DFT results

* BaAu2Sb2 (space group #11): r2SCAN+rVV10 resistivity times mean free path along worst axis 51.3 ×10⁻¹⁶ Ω m²
* Rb3LaHo2Se6 (space group #12): r2SCAN+rVV10 (remark: 4f levels left out) energy above hull 7 meV/atom, density 5.35 g/cm³
* Y2Pd3Pt3 (space group #47): r²SCAN states at Fermi level with spin-orbit coupling 0.56 per eV per atom
* Ti5V8 (space group R-3m): r²SCAN computed band gap 0.00 eV